Calculated properties

Mg3ZnO4 (C2/m) (at 6 GPa) was studied in PBEsol, where its volume per atom equals 9 Å3/atom.